Calculated properties

Q: What does LDA give for PtSeTe [P3̄m1]?
A: The density of states within about 0.2 eV of the Fermi level is 0.366 states/eV per atom.

Q: What does r2SCAN+SOC give for the (110) surface plane of AlYC [Cmcm] (6.5 Å thick film)?
A: The work function is 3.0 eV.

Q: What does HSE06 give for substitutional Pt on the Nb site (Pt_Nb) in double perovskite NbAlSr₂O₆ (sublattice concentration 1/4)?
A: The theoretical widest gap near the Fermi level is 2.981 eV, the theoretical gap between filled and empty levels is 0.857 eV, the net spin moment of the cell is 1 μB and the largest spin moment on one atom is 0.445 μB.

Q: What does r²SCAN give for Al₅Ag₂RhCo₂ [Amm2]?
A: The volume is 14 Å³/atom.

Q: What does OFR2 give for substitutional Sb on the Ta site (Sb_Ta) in TaSi₂ [P3₁12] (sublattice concentration 1/9)?
A: The density of states within about 0.4 eV of the Fermi level is 0.309 states/eV per atom.

Q: What does PET-OMat-S (machine-learned potential) give for HfFeNiSi2 [I-4m2] (remark: without LO-TO splitting)?
A: The top optical phonon is 510 cm-1.

Q: What does r²SCAN give for a neutral Ga-on-In antisite in Ni6InGa [P4/mmm] (32-atom cell)?
A: The density of states within about 0.4 eV of the Fermi level is 0.702 states/eV per atom, the spin polarisation near the Fermi level is -51.20 %, the net spin moment of the cell is 7.487 μB and the largest spin moment on one atom is 0.445 μB.

Task: estimate the LDA result for substitutional Si on the P site (Si_P) (next to 4 Al) in Al₃In₃P₂As₄ [P3m1] (sublattice concentration 1/6) (remark: doubtful: it includes the strain energy of another functional's geometry).
Answer: substitution energy 2.0 eV

Task: estimate the HSE06 result for substitutional Ag on the Mo site (Ag_Mo) in CrMoNbTa [F4̄3m] (sublattice concentration 1/8).
Answer: density of states within about 0.4 eV of the Fermi level 0.700 states/eV per atom

Task: estimate the LDA result for Tl₂BeSiTe₄ [I4̄2m].
Answer: theoretical smallest direct gap 0.381 eV

Task: estimate the r2SCAN+D3(BJ)-ATM result for a neutral Al-on-In antisite (site 1 of 3) in In3Ga3Al2As8 [R3m] (64-atom cell, from the pure elements).
Answer: defect formation energy -0.6 eV

Q: What does PBEsol give for substitutional Pt on the Ni site (Pt_Ni) in monoclinic WNiO₄ (sublattice concentration 1/4)?
A: The lattice constant a is 4.553 Å, the lattice constant b is 5.636 Å, the lattice constant c is 4.968 Å, the mean distance from the doped site to its 6 nearest neighbours is 2.046 Å and the change in volume per atom is 1.920 %.

Q: What does PBEsol give for Hg₃CdMgS₅ [R3m]?
A: The volume is 25 Å³/atom.

Task: estimate the HSE12s result for the (001) surface plane of Zr₃Mg [Pmmn] (11.0 Å thick film) (remark: doubtful: it includes the strain energy of another functional's geometry).
Answer: surface energy 1.4 J/m2

Task: estimate the HSE06 result for the (112̄0) surface plane of HNiOCl [P6₃mc] (8.3 Å thick film).
Answer: electron affinity 3.7 eV

Q: What does r²SCAN give for Ti2V5W5 [P3m1]?
A: The density of states within about 0.4 eV of the Fermi level is 1.147 states/eV per atom.

Q: What does MACE-MPA-0 (machine-learned potential) give for CuSbSe [Pnma]?
A: The energy of formation is -0.1 eV/atom.

Task: estimate the SOGGA11 result for substitutional S on the N site (S_N) in Sc₄Ge₂N [I4/mmm] (sublattice concentration 1/5).
Answer: density of states within about 0.4 eV of the Fermi level 0.635 states/eV per atom

Task: estimate the r²SCAN result for B substituting for C (site 4 of 4) in Hf5Ta2C7 [C2/m] (1 in 21).
Answer: lattice constant a 5.621 Å, lattice constant b 3.243 Å, lattice constant c 18.68 Å, mean distance from the doped site to its 6 nearest neighbours 2.328 Å and change in volume per atom 0.467 %

Q: What does r²SCAN give for the (110) surface plane of AlIn₂P₃ [Cmc2₁] (11.9 Å thick film)?
A: The electron affinity is 3.6 eV.

Q: What does r2SCAN-L give for a neutral missing Al atom (v_Al) (site 5 of 9) in Al₉CuNiPt₄ [P1] (45-atom cell, chemical potentials of the pure elements) (remark: doubtful: it includes the strain energy of another functional's geometry)?
A: The defect formation energy is 2.2 eV.

Task: estimate the r2SCAN+SOC result for the (112̄0) surface plane of Sc₂Y₃ [R3̄m] (5.1 Å thick film).
Answer: density of states within about 0.2 eV of the Fermi level 2.357 states/eV per atom

Task: estimate the r²SCAN result for substitutional Ta on the Y site (Ta_Y) (next to 3 N) in Y₈CN₃ [R3̄m] (sublattice concentration 1/32).
Answer: lattice constant a 7.038 Å, lattice constant c 17.74 Å, mean distance from the doped site to its 3 nearest neighbours 2.113 Å and change in volume per atom -1.369 %

Q: What does r²SCAN give for a neutral missing Cd atom (v_Cd) in Zn₃CdSe₂Te₂ [Pmm2] (32-atom cell, chemical potentials of the pure elements)?
A: The defect formation energy is 2.6 eV.

Q: What does SCAN give for Al₃Ra₂BaSi₃H₃ [R3]?
A: The onset of strong absorption (10 per μm) is 1.536 eV, the reflectance at 589 nm is 43.00 %, the refractive index at 589 nm is 4.443, the extinction coefficient at 589 nm is 1.246, the refractive index at 193 nm is 0.914 and the extinction coefficient at 193 nm is 1.750.

Q: What does r2SCAN+SOC give for the (101) surface plane of Cu₂Pd₃V [P4/mmm] (13.2 Å thick film)?
A: The density of states within about 0.2 eV of the Fermi level is 0.698 states/eV per atom.

Task: estimate the MVS result for Ga₂LuCeO₆ [R32].
Answer: theoretical band gap 1.0 eV

Q: What does HSE06 give for Sn₄AgCo₂ [R3̄m] (remark: doubtful: it includes the strain energy of another functional's geometry)?
A: The energy of formation is 0.1 eV/atom.

Task: estimate the PBEsol result for a neutral Ba interstitial (Baᵢ) in Pt₈SrBaB₂ [P6/mmm] (36-atom supercell) (remark: doubtful: a label or description may not fit the structure that was computed).
Answer: density of states within about 0.4 eV of the Fermi level 0.461 states/eV per atom

Task: estimate the HSE06 result for the (11-20) surface of IrNi2Sb6 [P-31m] (13.3 Å film).
Answer: theoretical band gap 0.0 eV

Q: What does HSE06+D3(BJ) give for a neutral missing Se atom (v_Se) (site 3 of 5) in W₂Nb₂S₃Se₅ [Pm] (24-atom cell, chemical potentials of the pure elements) (remark: doubtful: it includes the strain energy of another functional's geometry)?
A: The defect formation energy is 3.9 eV.

Task: estimate the PBEsol result for a neutral missing Rb atom (v_Rb) in AgRbBr₃ [I4/m] (30-atom cell, chemical potentials of the pure elements).
Answer: defect formation energy 4.3 eV